DFT results

* MgBeSn2As4(100) (space group I-4), t_film = 14.4 Å: PBEsol theoretical band gap 0.82 eV
* Ta2Nb (space group I4/mmm): TASK theoretical band gap 0.00 eV
* Zr3NbC4 (space group Cmmm), hafnium replacing zirconium (Hf(Zr)) (site 1 of 2), sublattice concentration 1/12: PBEsol substitution energy -0.08 eV
* SrCa3Pd4Cu2Ge6 (space group Cm): vdW-DF2 (remark: doubtful: it includes the strain energy of another functional's geometry) energy of mixing from Ca2Pd2CuGe3 and Sr2Pd2CuGe3 in the Amm2 structure 1.830 meV/atom
* In3AlP3As (space group R3m): rMS-RPBEl theoretical widest gap near the Fermi level 0.904 eV, theoretical gap between filled and empty levels 0.904 eV
* Cu2ZnSiS4 (space group Pmn21), Sb substituting for Si, 1 in 4: BEEF-vdW theoretical widest gap near the Fermi level 1.113 eV, theoretical gap between filled and empty levels 0.061 eV; vs experiment: undoped Cu2ZnSiS4 (orthorhombic, wurtzite-derived, Pmn21): band gap 3.04 eV
* Ba2Pt3(110) (space group Cmce), t_film = 9.7 Å: r²SCAN density of states within about 0.2 eV of the Fermi level 0.378 states/eV per atom
* Cd4HgSeTe4 (space group P1): HISS theoretical widest gap near the Fermi level 1.375 eV, theoretical gap between filled and empty levels 1.375 eV
* Mg4Rh2PtAu (space group R-3m): HSE06 theoretical band gap 0.00 eV
* Zr5Te3S (space group Cm): r²SCAN mean distance from Te to its 6 nearest neighbours 2.964 Å, mean distance from S to its 6 nearest neighbours 2.697 Å
* SrCu4As2 (space group P4_2/mnm), neutral missing copper atom (v(Cu)), supercell of 28 atoms: r2SCAN+SOC density of states within about 0.4 eV of the Fermi level 0.236 states/eV per atom
* La5Ga2 (space group C2/c), indium replacing gallium (In(Ga)), sublattice concentration 1/8: r²SCAN (remark: doubtful: the cells may differ in a second way, such as a distortion that only some of them made, so their differences needn't come from the stated change) lattice constant a 10.65 Å, lattice constant b 15.42 Å, lattice constant c 6.837 Å